Computed values

r2SCAN+U run on YMnTeO6 (C2/c) finished: highest phonon frequency = 766 cm-1, highest longitudinal phonon frequency at gamma = 765 cm-1, mean phonon frequency = 381 cm-1, Debye temperature of the mean phonon frequency = 731 K, widest phonon gap = 14 cm-1, zero point energy = 70.9 meV/atom
r2SCAN meta-GGA run on Pd₂Sn (Pnma) finished: highest phonon frequency = 201 cm-1, mean phonon frequency = 121 cm-1, Debye temperature of the mean phonon frequency = 231 K, widest phonon gap = 0 cm-1, zero point energy = 22.4 meV/atom, isochoric specific heat at 298 K = 0.219 J/(g K)
r2SCAN meta-GGA run on MnCoRhGa (F4̄3m) finished: highest phonon frequency = 275 cm-1, mean phonon frequency = 188 cm-1, Debye temperature of the mean phonon frequency = 360 K, widest phonon gap = 8 cm-1, zero point energy = 34.9 meV/atom, isochoric specific heat at 298 K = 0.324 J/(g K)
r2SCAN+U+rVV10 run on NiRh₂F₁₂ (P1̄) finished: highest phonon frequency = 718 cm-1, mean phonon frequency = 316 cm-1, Debye temperature of the mean phonon frequency = 607 K, widest phonon gap = 79 cm-1, zero point energy = 58.8 meV/atom, isochoric specific heat at 298 K = 0.609 J/(g K)
r2SCAN meta-GGA run on Ca₈P₅Cl (I4̄) finished: highest phonon frequency = 347 cm-1, highest longitudinal phonon frequency at gamma = 347 cm-1, mean phonon frequency = 185 cm-1, Debye temperature of the mean phonon frequency = 356 K, widest phonon gap = 0 cm-1, zero point energy = 34.5 meV/atom
r2SCAN meta-GGA run on SrHfGe₂O₇ (C2) finished: highest phonon frequency = 909 cm-1, highest longitudinal phonon frequency at gamma = 884 cm-1, mean phonon frequency = 375 cm-1, Debye temperature of the mean phonon frequency = 720 K, widest phonon gap = 160 cm-1, zero point energy = 69.8 meV/atom
r2SCAN meta-GGA run on CsLiF2 (C2/c) finished: highest phonon frequency = 588 cm-1, highest longitudinal phonon frequency at gamma = 588 cm-1, mean phonon frequency = 236 cm-1, Debye temperature of the mean phonon frequency = 454 K, widest phonon gap = 65 cm-1, zero point energy = 44.0 meV/atom
r2SCAN+rVV10 run on chalcopyrite CdSnAs₂ (remark: may be too low, without LO-TO splitting) finished: highest phonon frequency = 233 cm-1